Calculated properties

According to DFT-r2SCAN, substitutional Cu on the Si site at the Σ3 (112)[11̄0] symmetric tilt grain boundary in CoSi₂ (fluorite structure) (substituting for Si 1.4 Å from the boundary plane, one solute atom per 1.04 nm²) (remark: not checked against measurements) has a segregation energy from substitutional solution in the CoSi₂ bulk (negative when the solute is bound) of -0.65 eV. According to DFT-r2SCAN, Sn substituting for Si at the coincidence interface of Si-terminated CoSi2(111) with β-Si3N4(0001) (substituting for Si 2.3 Å from the interface plane, one solute atom per 0.49 nm², matched at 4:1 surface cells, rotated by 0°, Si3N4 strained by -1.2% and -1.2%) (remark: not checked against measurements; an idealized interface, with no sites tried inside the Si3N4; depends on the coverage, as the cell is narrow) has a segregation energy from substitutional solution in the CoSi₂ bulk (negative when the solute is bound) of 0.05 eV. At the DFT-r2SCAN level, substitutional W on the Si site at the Si-terminated CoSi₂(111)/Ru(0001) coincidence interface (substituting for Si 1.0 Å from the interface plane, one solute atom per 0.86 nm², matched at 7:13 surface cells, rotated by 5.2°, Ru strained by 2% and 2%) (remark: not checked against measurements; an idealized interface, with no sites tried inside the Ru) shows a segregation energy from substitutional solution in the CoSi₂ bulk (negative when the solute is bound) of 1.10 eV.